Computed values

Compound  Space group  Case  Method  Remark  Result
B4N2AsP  R3m  1 + 1 superlattice  DFT (PBE)  -  volume 9.4 Å³/atom
ScVSiGe  No. 4  (2,2) superlattice  DFT (PBE)  -  density of states within about 0.4 eV of the Fermi level 0.602 states/eV per atom
BiSbSeTe₂  -  sheet, 2L, parallel, top-layer Te over bottom-layer Se  r²SCAN+D3(BJ)  doubtful  ionization energy 5.06 eV
SnPbSeS  No. 123  -  DFT (PBE)  -  volume 27.5 Å³/atom